r²SCAN gives a lead-on-bismuth substitution (5-fold site) in Ba2Ag4Bi3Sb (barium silver bismuth antimonide) (C222) (sublattice concentration 1/9) a density of states within about 0.4 eV of the Fermi energy of 0.366 states/eV per atom. HSE06 predicts that the Rh-Pb compound Rh3Pb (Fmmm) has a density of states within about 0.4 eV of the Fermi energy of 0.805 states/eV per atom, a Voigt–Reuss–Hill shear modulus of 45.14 GPa, a Young's modulus (Voigt–Reuss–Hill average) of 126.5 GPa, an isotropic Poisson ratio (VRH) of 0.401, a longitudinal wave speed c_L in a polycrystal of 4.445 km s⁻¹ and a transverse sound velocity v_t of the polycrystalline aggregate of 1.810 km s⁻¹. r2SCAN+SOC gives an arsenic-on-silicon substitution in Ti6Ge2Si (P31m) (sublattice concentration 1/6) a density of states within about 0.4 eV of the Fermi energy of 0.608 states/eV per atom. v2-sregTM predicts that a gallium-on-silicon substitution in Y5Si3 (yttrium silicide) (P6_3/mcm) (sublattice concentration 1/12) has a density of states within about 0.4 eV of the Fermi energy of 0.633 states/eV per atom.